r2SCAN gives In₃Ag₇ (space group C2/m) a theoretical density of 9.784 g/cm³, a nearest-neighbor distance averaged over all atoms of 2.913 Å, a length of lattice vector a of 15.06 Å, a unit-cell parameter b of 4.258 Å, a c-axis lattice parameter of 5.946 Å and a β angle of the conventional unit cell of 101.9 °.
r2SCAN gives Ba3SrV2O8 (space group Amm2) a theoretical density of 5.964 g/cm³, a nearest-neighbor distance averaged over all atoms of 2.156 Å, a length of lattice vector a of 5.569 Å, a unit-cell parameter b of 5.561 Å, a c-axis lattice parameter of 13.12 Å and a Sr–neighbour distance averaged over the 9 closest atoms of 2.715 Å.
r2SCAN+D3(BJ) predicts that ordered Ba₁.₅Ca₀.₅LaN₂ (space group Pm) has a theoretical density of 5.073 g/cm³, a nearest-neighbor distance averaged over all atoms of 2.596 Å, a length of lattice vector a of 6.569 Å, a unit-cell parameter b of 3.784 Å, a c-axis lattice parameter of 10.57 Å and a β angle of the conventional unit cell of 101.8 °.
HSE06 gives In₂Ti₆Se (space group Fm-3m) a theoretical density of 5.887 g/cm³, a nearest-neighbor distance averaged over all atoms of 2.602 Å, a length of lattice vector a of 8.760 Å and an In–neighbour distance averaged over the 12 closest atoms of 3.109 Å.
HSE06 gives AgSc₅Se₈ (space group F-43m) a theoretical density of 4.503 g/cm³, a nearest-neighbor distance averaged over all atoms of 2.615 Å, a length of lattice vector a of 11.25 Å and a Se–neighbour distance averaged over the 4 closest atoms of 2.690 Å.
PBEsol gives MnCoPt4Ni8 (space group P-1) a theoretical density of 13.41 g/cm³, a nearest-neighbor distance averaged over all atoms of 2.487 Å, a length of lattice vector a of 4.442 Å, a unit-cell parameter b of 5.251 Å, a c-axis lattice parameter of 8.041 Å and a Co–neighbour distance averaged over the 12 closest atoms of 2.622 Å.
r2SCAN predicts that Ru4Si3Ge3 (space group C222) has a theoretical density of 8.075 g/cm³, a nearest-neighbor distance averaged over all atoms of 2.372 Å, a length of lattice vector a of 7.988 Å, a unit-cell parameter b of 8.021 Å, a c-axis lattice parameter of 9.069 Å and a Ge–neighbour distance averaged over the 2 closest atoms of 2.386 Å.
PBEsol predicts that PtNi₄Pd₄ (space group I4/mmm) has a theoretical density of 12.21 g/cm³, a nearest-neighbor distance averaged over all atoms of 2.596 Å, a length of lattice vector a of 7.984 Å, a c-axis lattice parameter of 3.650 Å, a Ni–neighbour distance averaged over the 12 closest atoms of 2.626 Å and a Pt–neighbour distance averaged over the 12 closest atoms of 2.613 Å.